Computed values

gas-phase DEA reaction BrF$_4$ + e⁻ → BrF$_3$⁻ + F by r²SCAN-D4//ωB97X-D3(BJ) (remark: not checked against measurements) => thermodynamic energy threshold E$_{thr}$ at 0 K -1.84 eV
the gas-phase dissociative electron attachment e⁻ + Hf(OiPr)3 → Hf(OiPr)2⁻ + OiPr by PBE0-D3(BJ)//ωB97X-D3(BJ) (remark: not checked against measurements) => thermodynamic energy threshold E$_{thr}$ at 0 K 4.69 eV
gas-phase dissociative electron attachment e⁻ + SiH(NMe2)3 → Si(NMe2)3 + H⁻ by PBE0-D3(BJ)//ωB97X-D3(BJ) (remark: not checked against measurements) => thermodynamic energy threshold E$_{thr}$ at 0 K 3.20 eV
dissociative (e,2e) reaction of gas-phase SiOClBr leading to neutral SiOBr and the Cl⁺ ion by CCSD(T)//ωB97X-D3(BJ) (remark: not checked against measurements) => thermodynamic energy threshold E$_{thr}$ at 0 K 17.14 eV
the gas-phase ion-pair formation e⁻ + LaCl2(OiPr) → LaCl(OiPr)⁺ + Cl⁻ + e⁻ by B2GP-PLYP-D3(BJ)//ωB97X-D3(BJ) (remark: not checked against measurements) => thermodynamic energy threshold E$_{thr}$ at 0 K 6.97 eV
gas-phase dissociative ionization e⁻ + dmae → CH2NMe2 + HCHO⁺ + 2 e⁻, parent molecule: 2-dimethylaminoethoxyl radical by ωB97M-V//ωB97X-D3(BJ) (remark: not checked against measurements) => thermodynamic energy threshold E$_{thr}$ at 0 K 10.92 eV
electron-impact cracking of SiOFBr gas to SiOF⁺ + Br + 2e⁻ by PBE0-D3(BJ)//ωB97X-D3(BJ) (remark: not checked against measurements) => thermodynamic energy threshold E$_{thr}$ at 0 K 13.87 eV
the gas-phase dissociative ionization e⁻ + InFBr → InF + Br⁺ + 2 e⁻ by ωB97M-V//ωB97X-D3(BJ) (remark: not checked against measurements) => thermodynamic energy threshold E$_{thr}$ at 0 K 12.91 eV